Calculated properties

oxygen vacancy near the Al₂O₃/GaN(0001) interface, interface 1, GaN (0001) (Ga face)/amorphous Al₂O₃, d = 3.6 Å into the Al₂O₃, site bonded to 3 Al atoms / HSE (remark: one site in one model; a lower structure may be missing; this method missed its lab check) / effective Hubbard correlation energy U of the defect at charge +1 -0.13 eV
Pca2_1 HfO₂ (001) slab in vacuum (6 cation layers), polar axis along c, under -3% biaxial strain, clean surfaces labeled by the as-cut polarization / one-shot HSE06 on r2SCAN+rVV10 orbitals and geometries (remark: not checked against measurements) / total energy of the uncleaved crystal at matching strain relative to that of undeformed monoclinic bulk (space group P21/c) 175.8 meV per cation
boron arsenide (space group F4̄3m, No. 216), Mn replacing B at the coherent twin interface with (111) twin plane, rotation twin, q = -1 / r²SCAN / m_Mn at the fault-plane nearest site 3.98 Bohr magnetons / local magnetic moment on Mn in the bulk-like region away from the fault 3.98 Bohr magnetons
β-Si3N4 (space group P63/m), As on N's site, on the N site with 3 Si neighbours at a mean 1.73 Å, net spin 1 μB at charge +1 and 0 μB at charge 0, in a metastable form at charge 0 / HSE (remark: one charge is never the lowest (negative U); such values missed their lab check) / reorganisation energy λ for q = +1, starting at the q = 0 equilibrium geometry 0.75 eV / Huang-Rhys parameter for charge state +1, from the relaxed geometry of charge state 0 10 / 1D effective phonon energy ħΩ, charge +1, +1/0 CCD 64 meV / reorganisation energy λ for q = 0, starting at the q = +1 equilibrium geometry 0.80 eV / Huang-Rhys parameter for charge state 0, from the relaxed geometry of charge state +1 11 / 1D effective phonon energy ħΩ, charge 0, +1/0 CCD 67 meV
substitutional N at the Ir site 2.3 Å below the Al/Ir-terminated IrAl(110) surface, optimized geometry has N off its nominal site / rev-vdW-DF2 / height of the nitrogen atom over the uppermost atoms of the pristine surface -3.09 Å / deviation of the nitrogen atom from the regular lattice position 1.12 Å / nearest-neighbor N–Al distance 1.96 Å / nearest-neighbor N–Ir distance 2.11 Å / atoms-in-molecules (AIM) charge of nitrogen -2.01 e / largest atomic displacement in the host lattice 0.25 Å
V₂GaC MAX phase, (0001) single crystal, in-plane transport perpendicular to [112̄0], fully diffuse surface scattering (p = 0) / r2SCAN + a Boltzmann size-effect model (remark: not checked against measurements; its bulk resistivity comes from a calculation that missed its lab check) / resistivity of a 5 nm wide square wire at 295 K 32.2 μΩ-cm / resistivity of a 10 nm wide square wire at 295 K 24.8 μΩ-cm / resistivity of a 20 nm wide square wire at 295 K 21.0 μΩ-cm
gas-phase dissociation SiH3(CH2Ph) → SiH2(CH2Ph) + H / CCSD(T)//ωB97X-D3(BJ) (remark: not checked against measurements) / bond dissociation energy at 0 K 3.92 eV
pre-reaction complex of the gas-phase protolysis RhF₆ + N₂H₄ → Rh(NH₂NH)F₅ + HF, multiplicity = 4 / ωB97X-D3(BJ) / entropy relative to the separated reactants at 298 K and 1 bar -125.1 J/(mol K) / r(F–H) for the extra bond linking the two reactants 1.57 Å / MBO(F–H) for the additional bond between reactants 1 and 2 0.14 / Hirshfeld charge of the first reactant fragment -0.61 e / α minus β electron population on the first reactant's atoms 2.00
gaseous C2H6Cl3NOSi (SMILES CN(C)O[Si](Cl)(Cl)Cl), from the crystal with space group P21/c, 8 formula units per primitive cell / rev-vdW-DF2 / total dipole moment 2.95 D / mean bond length ⟨d(Si–Cl)⟩ 2.041 Å / mean bond length ⟨d(Si–O)⟩ 1.652 Å
tantalum monocarbide (space group Fm3̄m, No. 225), Ru diffusing by the vacancy mechanism, occupying the Ta lattice site, associated with a missing Ta atom / r²SCAN / net atomic charge of Ru from Bader analysis, lowest-energy state 0.69 e / μ(Ru) in the lowest-energy state 0.0 Bohr magnetons / relaxation volume Ω_rel of the lowest-energy state -3.7 Å3 / shortest Ru-C distance in the lowest-energy state 2.21 Å
SiF₃CH₃(ads) → SiF₂CH₃(ads) + F(ads) on tetragonal MoSi₂(112) (Si termination, F precoverage 14.5 nm⁻²), A = 1.24 nm² / optB88-vdW//rev-vdW-DF2 (remark: not checked against measurements; the surface itself rearranges; the layer rearranges into a lower form than its reference; an adsorbed state may be short-lived; the layer rearranges into a higher form than its reference, and a lower one may exist; the layer has a lower arrangement that the search missed; may include a further rebuilding of the surface) / Δ_rE for separately adsorbed species 1.20 eV
a-InGaZnO (In:Ga:Zn = 3:2:1), In atom (neighbours O at 2.04, 2.05, 2.05 and 2.12 Å; nearest metal Ga at 3.28 Å; 2.5 Å from the defect) at an O vacancy (charge +1; the missing O was bonded to 3 In and 1 Ga; nearest metals In at 1.9 Å, In at 2.3 Å, In at 2.5 Å, Ga at 2.8 Å and In at 3.8 Å) / LAK on r2SCAN geometries (remark: not checked against measurements; a learned potential made the glass; it may ionize in a larger cell; the isotropic part lacks core polarization; this form is never the stable one in HSE06) / a_iso(¹¹⁵In) 198 MHz / ¹¹⁵In hyperfine coupling tensor principal component (smallest in magnitude) 191 MHz / ¹¹⁵In HFCC (intermediate-magnitude principal component) 193 MHz / largest-magnitude principal value of the ¹¹⁵In hyperfine tensor 210 MHz